Computed values

r²SCAN predicts that an In atom (bonded to 6 O; to 5 O without the defect; 3.91 Å from the defect) at interstitial H (charge -1; as H on metal; nearest metals Ga at 1.6 Å, In at 2.2 Å, Zn at 3.2 Å, Zn at 3.3 Å and Zn at 3.3 Å) in amorphous indium gallium zinc oxide with an atomic ratio of In:Ga:Zn = 3:1:2 (remark: not checked against measurements; a learned potential made the glass; usually not the lowest form at this charge; without the cell's charged background, about 0.2 eV higher per unit of positive charge; with the core hole its sign may differ) has an initial-state indium 1s core-electron binding energy minus its mean value in the film without defects of -0.49 eV and an In 1s BE shift (initial state only, same atom, defective minus pristine) of -0.41 eV. r2SCAN+rVV10 gives a surface O atom (bonded to 2 H and Hf; donating an H bond to O; 1.1 Å below the adsorbate-free surface's top heavy atom) beside intact adsorbed TaCl5 on amorphous HfO2 with 6.7 OH per nm² (coverage 0.84 per nm²) (remark: one small patch, and a learned potential made the glass; a bond of the surface opens) a shortest O–H bond of 0.96 Å, a d_max(O–H) of 1.03 Å, an O–Hf bond length of 2.17 Å and a H···O distance of the donated hydrogen bond of 1.45 Å. rev-vdW-DF2 on r2SCAN+rVV10 geometries predicts that one CO2 molecule in carbon-doped oxide (SiCOH) with one CH3 per Si (amorphous Si22C22O33H66 model) (min.-energy site, 1 cell, d(center–nearest atom) = 2.13 Å in pristine glass, min. contact d(C···H) = 2.56 Å) (remark: not checked against measurements; the glass is a bond-switching model) has an incorporation energy relative to the isolated gas species (negative if bound) of -0.30 eV. HSE06 on r2SCAN geometries predicts that an O atom (bonded to 1 In, 1 Ga and 1 Zn; 3.21 Å from the defect) at interstitial H (charge +1; as a hydroxyl; nearest metals Zn at 2.4 Å, Ga at 2.5 Å, In at 2.7 Å, Zn at 2.8 Å and Ga at 3.1 Å) in amorphous In-Ga-Zn oxide (In:Ga:Zn = 2:1:1) (remark: such values missed their lab check; a learned potential made the glass) has a ¹⁷O C_Q of 5.64 MHz. TASK on r2SCAN geometries predicts that Ge (Fd-3m) with As on 0.781% of the Ge sites (3.4×10²⁰ cm⁻³) (periodic array of neutral dopants, at the undoped r2SCAN lattice, no spin-orbit coupling, conduction band edge taken at L) (remark: the same calculation in HSE06 missed its lab check) has an increase in the optical gap ΔE_g,opt (undoped host, rigid bands, equal electron density) of 0.375 eV, an electron optical mass (pristine host, rigid-band model, same carrier concentration) of 0.150 m_e and a bare plasma frequency ω_p of the pristine host under rigid-band n-type doping to the same carrier density of 1.77 eV. RPBE//rev-vdW-DF2 predicts that the elementary step MoO(CH3)Cl3* + H* → MoOCl3* + CH4* on Mo(111) (remark: only an estimate, as no saddle converged; a reactant or product has no intact minimum; further bonds break past the saddle) has a transition-state energy relative to the separately adsorbed reactants of 0.53 eV. scalar-relativistic ωB97M-V predicts that the Al–Si pair (neutral atoms, isolated) (b = 0 trajectory on the lowest electronic state found, as a function of relative translational energy) (remark: not checked against measurements) has an internuclear separation at closest approach for E = 1 eV of 1.774 Å, an internuclear separation at closest approach for E = 3 eV of 1.658 Å, an internuclear separation at closest approach for E = 10 eV of 1.435 Å, an internuclear separation at closest approach for E = 30 eV of 1.141 Å, an internuclear separation at closest approach for E = 100 eV of 0.822 Å and an internuclear separation at closest approach for E = 300 eV of 0.600 Å. ωB97M-V with measured sublimation enthalpies and rev-vdW-DF2's formation energy of the solid gives the reaction Sc(acac)3(g) + 3 [AlCl3]2(g) + 6 H2(g) → Al3Sc(s) + 3 Al(acac)Cl2(g) + 12 HCl(g) (acac: acetylacetonate) (remark: this method missed its lab check) a ΔH_rxn(298 K) of 13.65 eV. HSE06 gives CMo2 in Pbcn (geometry optimized at the r²SCAN level, axis convention a < c < b) a ⟨v_F⟩ of 5.53 ×10⁵ m/s. ωB97M-V/SMD//B3LYP-D4 gives H3O⁺-mediated Zr–O bond hydrolysis in ZrF3–OZr(OH)3 (ZrO2 cluster model) in aqueous solution (extra explicit H2O: 3, etchant: 1 mol/L, reaction type: hydrolysis) (remark: this method missed its lab check; the metal has fewer neighbors than in many solids, so may react far more easily than its film; the metal may hold too few waters; ωB97M-V's barriers on metals are below measured ones; forms with a further bridge, which can be much lower, were left out) a ΔG‡ component at 25 °C from the electronic energy in vacuum of 61.1 kJ/mol, a continuum solvation component of the Gibbs free energy barrier at 25 °C of 4.4 kJ/mol, a ZPE correction to the activation free energy at 25 °C of -8.0 kJ/mol, a thermal enthalpy contribution to ΔG‡ at 25 °C of 2.0 kJ/mol and an entropic contribution (−TΔS‡) to the Gibbs free energy of activation at 25 °C of -7.0 kJ/mol. r²SCAN gives an O atom (neighbours Ga at 1.87 Å (which has 4 O), In at 2.15 Å (5 O), In at 2.19 Å (5 O); 2.86 Å from the defect) at an O vacancy (charge 0; the missing O was bonded to 3 In; nearest metals In at 1.8 Å, In at 2.3 Å, In at 2.3 Å, Ga at 3.6 Å and Zn at 3.6 Å) in amorphous InGaZnO4 of low density (5.53 g/cm³) (remark: not checked against measurements; a learned potential made the glass; with the core hole its sign may differ) an initial-state oxygen 1s core-electron binding energy minus its mean value in the film without defects of -0.18 eV and an O 1s BE shift (initial state only, same atom, defective minus pristine) of 0.60 eV. LAK on r2SCAN geometries gives an O atom (bonded to 3 In at 2.07 to 2.16 Å) in amorphous indium gallium zinc oxide with an atomic ratio of In:Ga:Zn = 10:1:1 (sample 2, generated by quenching, no defect introduced) (remark: such values missed their lab check; a learned potential made the glass) a ¹⁷O C_Q of 4.89 MHz.